Computed values

* Si(110) surface with its remaining dangling bonds terminated by H, reaction BCl3(g) → BCl2* + Cl* (dissociative adsorption) at two bonded surface atoms (bare Si and bare Si), surface supercell of 1.25 nm²: HSE06-D3(BJ)//r2SCAN+rVV10 with a ωB97M-V cluster correction (remark: r2SCAN+rVV10 missed its lab check on barriers; a barrierless path may exist) activation barrier relative to the adsorbed state 0.06 eV, energy of the transition state above the separated reactants -0.40 eV, reverse activation energy 2.02 eV, ΔE‡_overall, largest rise from any state to a subsequent one 0.06 eV
* methylated a-SiO2 representing SiOCH, with surface densities of 2.8 nm⁻² for Si-CH3 and 1.4 nm⁻² for OH, reaction OH* + phenol → OPh* + H2O, supercell area of 1.45 nm²: HSE06-D3(BJ)//r2SCAN+rVV10 (remark: r2SCAN+rVV10 missed its lab check on barriers; one patch of a glass that a learned potential made; the slab may have a lower form) activation energy from the adsorbed state 1.55 eV, saddle-point energy relative to the isolated reactants 0.61 eV